Compound; Case; Theory; Remark; Quadrupole coupling C_Q of ¹⁷O [MHz]; Field-gradient asymmetry η
reduced-density amorphous InGaZnO4 (ρ = 4.75 g cm⁻³); "O atom (neighbours Ga at 1.94 Å (which has 4 O), Zn at 2.00 Å (4 O), In at 2.17 Å (5 O), In at 2.25 Å (5 O); 1.8 Å from the defect) at an O vacancy (charge +2; the missing O was bonded to 2 In and 1 Ga; nearest metals Ga at 1.7 Å, In at 2.5 Å, In at 2.7 Å, Zn at 3.1 Å and In at 3.4 Å)"; HSE06 on r2SCAN geometries; "such values missed their lab check; a learned potential made the glass"; -2.41; 0.29